DFT results

[DFT (r2SCAN)] Nb2Ba4O9 in P6_3/m, hexagonal, (0001) facet: electron affinity (semilocal DFT) = -0.65 eV, E_vac − E_VBM (semilocal DFT) = 3.47 eV